Computed values

Crystal  Space group  Theory  Mean density of states in a window of roughly ±0.4 eV centred on E<sub>F</sub> [states/eV per atom]  Spin polarisation near the Fermi level [%]  Maximum spin magnetic moment on a single atom [μB]
CoRh<sub>2</sub>Fe  I-4m2  PBEsol  1.395  4.07  2.580